DFT results

Ni₃Y₂PCl (R3m, #160), uniaxially strained by -2% along [0001] by LDA → N(E) within ~0.2 eV of EF 0.526 states/eV per atom
Ti4MoN5 (C2/m), -3% biaxial strain in the (001) plane, other dimensions held by GGA-PBEsol → N(E) within ~0.2 eV of EF 0.355 states/eV per atom, ΔE vs. the undeformed cell 43.96 meV atom⁻¹, mean in-plane stress σ∥ (positive = tensile) -27.03 GPa
LuGe₂ (Cmmm, #65), ε_biax = -1% in the (100) plane by rev-vdW-DF2 (remark: doubtful: the cell isn't fully relaxed) → N(E) within ~0.2 eV of EF 0.361 states/eV per atom, ΔE vs. the undeformed cell 1.183 meV atom⁻¹, mean in-plane stress σ∥ (positive = tensile) -1.418 GPa
NbPb₂BiO₆ (P4/mmm, #123) by SCAN → N(E) within ~0.2 eV of EF 0.194 states/eV per atom